First-principles data

Q: What does r²SCAN+rVV10 give for LaY3ON3 (01-18) (space group R3m)?
A: The surface formation energy is 1.3 J m-2.